Ni(iPr-dad) adsorbed on Al-terminated NiAl(100), iPr-dad: 1,4-diisopropyl-1,4-diazabutadiene; RPBE//rev-vdW-DF2 (remark: the same calculation in rev-vdW-DF2 missed its lab check); formation energy referenced to solid Ni and gas-phase CH<sub>4</sub>, NH<sub>3</sub> and H<sub>2</sub>: 7.51 eV
CH<sub>2</sub>CH<sub>2</sub>I on the hfac-covered Ir(111) surface (1.9 hfac nm⁻²), 1.61 nm² cell, hfac: hexafluoroacetylacetonate; RPBE//rev-vdW-DF2 (remark: the same calculation in rev-vdW-DF2 missed its lab check on clean surfaces); E<sub>form</sub> (ref. CH<sub>4</sub>(g), HI(g), H<sub>2</sub>(g)): 2.39 eV